Computed values

Compound, Case, Method, "Nearest-neighbour As–S distance, charge state +1 [angstrom]", "Nearest-neighbour As–S distance, charge state 0 [angstrom]", "Nearest-neighbour As–S distance, charge state -1 [angstrom]"
sphalerite (zinc monosulfide), As in an interstitial position, DD-RSH-CAM, 2.26, 2.17, 2.20